First-principles data

DFT-r2SCAN gives dysprosium nickel borocarbide (DyNi2B2C) (I4/mmm, tetragonal) a free-carrier plasma energy without interband screening of 4.74 eV, a smallest eigenvalue of the unscreened plasma frequency tensor of 4.33 eV, an energy of the lowest-lying plasmon of 16.22 eV, a fraction of incident sunlight absorbed by an opaque specimen of 45 %, a visible transmittance T_vis at a film thickness of 10 nm of 25 % and an energy width ΔE of the hyperbolic window of 0.00 eV.
DFT-r2SCAN gives IrAsO4 (I4_1md, tetragonal) a free-carrier plasma energy without interband screening of 1.54 eV, a smallest eigenvalue of the unscreened plasma frequency tensor of 1.18 eV, an energy of the lowest-lying plasmon of 17.32 eV, an onset of interband transitions of 0.78 eV, a fraction of incident sunlight absorbed by an opaque specimen of 76 % and a visible transmittance T_vis at a film thickness of 10 nm of 66 %.
DFT-r2SCAN gives FeNi (C2/m, monoclinic) a free-carrier plasma energy without interband screening of 6.55 eV, a smallest eigenvalue of the unscreened plasma frequency tensor of 6.09 eV, an energy of the lowest-lying plasmon of 12.03 eV, a plasmonic quality factor −ε1/ε2 at 633 nm of 0.31, a fraction of incident sunlight absorbed by an opaque specimen of 34 % and a visible transmittance T_vis at a film thickness of 10 nm of 20 %.
DFT-r2SCAN predicts that Mn3Ir (P4/mmm, tetragonal) has a free-carrier plasma energy without interband screening of 4.31 eV, a smallest eigenvalue of the unscreened plasma frequency tensor of 3.50 eV, an energy of the lowest-lying plasmon of 21.22 eV, a fraction of incident sunlight absorbed by an opaque specimen of 41 %, a visible transmittance T_vis at a film thickness of 10 nm of 14 % and an energy width ΔE of the hyperbolic window of 0.00 eV.
DFT-r2SCAN predicts that YTi2Pd9 (P4/mmm, tetragonal) has a free-carrier plasma energy without interband screening of 3.21 eV, a smallest eigenvalue of the unscreened plasma frequency tensor of 3.07 eV, an energy of the lowest-lying plasmon of 9.37 eV, a plasmonic quality factor −ε1/ε2 at 633 nm of 0.02, a fraction of incident sunlight absorbed by an opaque specimen of 41 % and a visible transmittance T_vis at a film thickness of 10 nm of 14 %.
DFT-r2SCAN predicts that Mo2Ga5 (P4/mbm, tetragonal) has a free-carrier plasma energy without interband screening of 3.29 eV, a smallest eigenvalue of the unscreened plasma frequency tensor of 3.07 eV, an energy of the lowest-lying plasmon of 17.82 eV, a fraction of incident sunlight absorbed by an opaque specimen of 44 %, a visible transmittance T_vis at a film thickness of 10 nm of 25 % and an energy width ΔE of the hyperbolic window of 0.00 eV.
DFT-r2SCAN predicts that Ca3Rh4Al12 (P6_3/mmc, hexagonal) has a free-carrier plasma energy without interband screening of 2.22 eV, a smallest eigenvalue of the unscreened plasma frequency tensor of 1.74 eV, an energy of the lowest-lying plasmon of 16.13 eV, a fraction of incident sunlight absorbed by an opaque specimen of 48 %, a visible transmittance T_vis at a film thickness of 10 nm of 24 % and an energy width ΔE of the hyperbolic window of 0.00 eV.
DFT-r2SCAN predicts that Ni3ZnC (Pm-3m) has a free-carrier plasma energy without interband screening of 3.68 eV, an energy of the lowest-lying plasmon of 16.33 eV, a fraction of incident sunlight absorbed by an opaque specimen of 45 %, a visible transmittance T_vis at a film thickness of 10 nm of 32 % and a mean imaginary dielectric constant ε₂ due to interband transitions at wavelengths of 800 to 2500 nm of 33.